Computed values

Within PBE+D3(BJ), a Sb$_{\mathrm{Se}}$ center in selenium in P3$_{1}$21, No. 152 (11.1% Sb) is found to have a calculated occupied-unoccupied gap of 0.000 eV.
Within HSE06@PBE, a sheet of InGaSeTe in R3m, No. 160 (2 layers) (remark: doubtful) is found to have a VBM depth below vacuum of 5.59 eV.
A V$_{\mathrm{Si}}^{0}$ center (site 2 of 4) in Pt$_{3}$PdSi$_{4}$ in Pm, No. 6 (32-atom cell) was studied in DFT-PBE, where its N(E) within ~0.4 eV of E$_{F}$ equals 0.241 states/eV per atom.
A (100) slab of tetragonal tungsten(VI) oxide in P4/ncc, No. 130 (13.1 Å film) was studied in DFT (r2SCAN), where its electron affinity equals 7.55 eV. Measurements on WO3 (P21/c) find an electron affinity of 6.4 eV.